DFT results

Calculations on an F atom (in F6W; bonded to W; one of 4 alike) of reacted WF6 (turned into F6OW (with O from the slab, on Al)) on AlN(10-10) with one OH on each surface Al atom and one H on each surface N atom (surface coverage 1.08 nm⁻²) with HSE06 ΔSCF on r2SCAN+rVV10 geometries (remark: its lab check passed, but had no case like this; the surface is metastable, as it has a lower form; other products may be lower) yield a binding energy E_b of the fluorine 1s level with respect to the vacuum level of the surface without adsorbates (calibrated to one measured line) of 690.44 eV. Calculations on an F atom (in F4Mo; bonded to Mo; F-Mo 1.82 Å) of reacted MoF6 (split into F4Mo (on Ga and O) and 2 × F (on Ga)) on bare (010)-oriented β-Ga₂O₃ surface (surface coverage 0.73 nm⁻²) with PBEsol ΔSCF on r2SCAN+rVV10 geometries (remark: its lab check passed, but had no case like this; the surface is metastable, as it has a lower form; other products may be lower; less sure, as electrons probably drifted into a level that the hole pulls down) yield a binding energy E_b of the fluorine 1s level with respect to the vacuum level of the surface without adsorbates (calibrated to one measured line) of 691.45 eV. Calculations on an F atom (bonded to 3 La of the surface; F-surface La 2.51 to 2.62 Å; one of 2 alike) of reacted hexafluorobutadiene (split into 3 × F (on La) and C4F3 (on La and O)) on bare hexagonal La₂O₃(0001) surface (surface coverage 0.83 nm⁻²) with PBEsol ΔSCF on r2SCAN+rVV10 geometries (remark: its lab check passed, but had no case like this; other products may be lower; a little less sure, as it converged slowly) yield a binding energy E_b of the fluorine 1s level with respect to the vacuum level of the surface without adsorbates (calibrated to one measured line) of 688.17 eV. With HSE06 ΔSCF on r2SCAN+rVV10 geometries, we obtain for an F atom (in C4F5; bonded to C; one of 4 alike) of reacted hexafluorobutadiene (split into C4F5 (on Hf and O) and F (on Hf)) on fluorine-terminated m-HfO₂(001) with a bridging F density of 7.6 nm⁻² (surface coverage 0.95 nm⁻²) (remark: its lab check passed, but had no case like this; one of several forms of this termination; the surface is metastable, as it has a lower form; other products may be lower) a binding energy E_b of the fluorine 1s level with respect to the vacuum level of the surface without adsorbates (calibrated to one measured line) of 693.97 eV. With PBEsol ΔSCF on r2SCAN+rVV10 geometries, we obtain for an F atom (bonded to 2 Mg of the surface) of reacted XeF2 (split into Xe (with no bond to the surface) and 2 × F (on Mg)) on bare MgO(100) (coverage 0.71 per nm²) (remark: its lab check passed, but had no case like this; other products may be lower) a binding energy E_b of the fluorine 1s level with respect to the vacuum level of the surface without adsorbates (calibrated to one measured line) of 687.78 eV. Calculations on an F atom (bonded to 2 Ti of the surface) of reacted HF (split into F (on Ti) and H (on O)) on surface-hydroxylated anatase TiO₂(001) (4.7 OH_t/nm²) (surface coverage 0.78 nm⁻²) with r2SCAN ΔSCF on r2SCAN+rVV10 geometries (remark: its lab check passed, but had no case like this; the real surface's full reconstruction is left out; other products may be lower) yield a binding energy E_b of the fluorine 1s level with respect to the vacuum level of the surface without adsorbates (calibrated to one measured line) of 689.22 eV. Calculations on an F atom (bonded to Si of the surface; one of 3 alike) of reacted NF3 (split into N (on N) and 3 × F (on Si)) on bare β-Si3N4(0001) (coverage 0.67 per nm²) with r2SCAN ΔSCF on r2SCAN+rVV10 geometries (remark: its lab check passed, but had no case like this; the surface is metastable, as it has a lower form; other products may be lower) yield a binding energy E_b of the fluorine 1s level with respect to the vacuum level of the surface without adsorbates (calibrated to one measured line) of 691.51 eV. Calculations on an F atom (bonded to C; one of 3 alike) of intact adsorbed CF3 on NiSi(010) (clean surface, Pnma indexing, b = shortest axis) (surface coverage 0.89 nm⁻²) with PBEsol ΔSCF on r2SCAN+rVV10 geometries (remark: its lab check passed, but had no case like this; the thin slab distorts; the surface is metastable, as it has a lower form; at best metastable, as a reacted form is lower) yield a F 1s BE (vs. E_F, one-point calibration to experiment) of 686.66 eV.